Simulation summary

rhombohedral GdAg3Te3 (space group R-3, #148) | r2SCAN+rVV10 | band centre from the valence band top (filled shells, Te 5s) -11.36 eV | electrons per atom (filled shells, Te 5p) 4.7 | band centre from the valence band top (filled shells, Te 5p) -2.76 eV
orthorhombic RbTlCu2Br4 (space group I222, #23) | r2SCAN+rVV10 | band centre from the valence band top (filled shells, Cu 3d) -1.09 eV | electrons per atom (filled shells, Br 4p) 5.5 | band centre from the valence band top (filled shells, Br 4p) -2.97 eV
In2Te5(II) (space group C2/c) | r2SCAN+rVV10 | band centre from the valence band top (filled shells, Te 5p) -2.35 eV
orthorhombic Cs3Sn2I4Cl3 (space group Imm2, #44) | r2SCAN+rVV10 | band centre from the valence band top (filled shells, I 5p) -2.72 eV | electrons per atom (filled shells, Cl 3p) 5.6 | band centre from the valence band top (filled shells, Cl 3p) -3.76 eV
tetragonal FrCmTe4 (space group P4/nbm, #125) | r2SCAN+rVV10 | band centre from the valence band top (filled shells, Te 5p) -2.76 eV
monoclinic Ag2Ge3Te4 (space group C2/m, #12) | r2SCAN+rVV10 | band centre from the valence band top (filled shells, Te 5s) -11.38 eV | electrons per atom (filled shells, Te 5p) 4.3 | band centre from the valence band top (filled shells, Te 5p) -2.88 eV
K3PaSe8 (space group I-42m) | r2SCAN+rVV10 | band centre from the valence band top (filled shells, Se 4p) -2.53 eV
orthorhombic KAgUTe3 (space group Cmcm, #63) | r2SCAN+rVV10 | band centre from the valence band top (filled shells, U 5f) -0.51 eV | electrons per atom (filled shells, Te 5s) 1.7 | band centre from the valence band top (filled shells, Te 5s) -10.51 eV | electrons per atom (filled shells, Te 5p) 4.5 | band centre from the valence band top (filled shells, Te 5p) -1.96 eV
rhombohedral Pt3TeS8 (space group R-3m, #166) | r2SCAN+rVV10 | band centre from the valence band top (filled shells, S 3p) -3.98 eV
monoclinic BiZnCl5 (space group C2/c, #15) | r2SCAN+rVV10 | band centre from the valence band top (filled shells, Cl 3p) -1.86 eV
monoclinic Tl3CeU2Te6 (space group C2/m, #12) | r2SCAN+rVV10 | band centre from the valence band top (filled shells, Te 5p) -2.71 eV
K3SrIn3I8 (space group R-3m) | r2SCAN+rVV10 | band centre from the valence band top (filled shells, I 5p) -1.83 eV
tetragonal Ga4SnSb2Se (space group I-42m, #121) | r2SCAN+rVV10 | band centre from the valence band top (filled shells, Sn 5p) -2.51 eV | electrons per atom (filled shells, Sb 5s) 1.4 | band centre from the valence band top (filled shells, Sb 5s) -9.61 eV | electrons per atom (filled shells, Sb 5p) 3.4 | band centre from the valence band top (filled shells, Sb 5p) -2.94 eV | electrons per atom (filled shells, Se 4p) 4.3
orthorhombic KMnScS3 (space group Cmcm, #63) | r2SCAN | band centre from the valence band top (filled shells, S 3p) -2.53 eV
trigonal RbTlSnCl6 (space group P-31c, #163) | r2SCAN+rVV10 | band centre from the valence band top (filled shells, Sn 5s) -7.99 eV | electrons per atom (filled shells, Sn 5p) 1.8 | electrons per atom (filled shells, Cl 3p) 5.5 | band centre from the valence band top (filled shells, Cl 3p) -1.58 eV
rhombohedral CsNpTeSe (space group R3m, #160) | r2SCAN+rVV10 | band centre from the valence band top (filled shells, Te 5s) -10.78 eV | electrons per atom (filled shells, Te 5p) 4.7 | band centre from the valence band top (filled shells, Te 5p) -2.25 eV | electrons per atom (filled shells, Se 4p) 4.8 | band centre from the valence band top (filled shells, Se 4p) -2.79 eV
monoclinic YIn2PuSe4 (space group P2/m, #10) | r2SCAN+rVV10 | band centre from the valence band top (filled shells, Pu 5f) -0.84 eV | electrons per atom (filled shells, Se 4p) 4.5 | band centre from the valence band top (filled shells, Se 4p) -2.94 eV
orthorhombic LaVS3 (space group Pnma, #62) | r2SCAN | band centre from the valence band top (filled shells, S 3p) -3.16 eV
tetragonal SrEuH2I2 (space group P4mm, #99) | r2SCAN+rVV10 | band centre from the valence band top (filled shells, I 5p) -4.15 eV
orthorhombic CuGaSeS (space group I2_12_12_1, #24) | r2SCAN | band centre from the valence band top (filled shells, Se 4p) -3.80 eV | electrons per atom (filled shells, S 3p) 4.7 | band centre from the valence band top (filled shells, S 3p) -4.39 eV
monoclinic Tl3Er2YSe6 (space group C2/m, #12) | r2SCAN+rVV10 | band centre from the valence band top (filled shells, Se 4p) -2.76 eV
trigonal SbTeCl (space group P3m1, #156) | r2SCAN+rVV10 | band centre from the valence band top (filled shells, Te 5p) -2.35 eV | electrons per atom (filled shells, Cl 3p) 5.5 | band centre from the valence band top (filled shells, Cl 3p) -3.11 eV
monoclinic K2Dy4Cu4Se9 (space group C2/m, #12) | r2SCAN | band centre from the valence band top (filled shells, Se 4p) -3.06 eV
CaCe2Te4 (space group I-42d) | r2SCAN+rVV10 | band centre from the valence band top (filled shells, Te 5p) -2.35 eV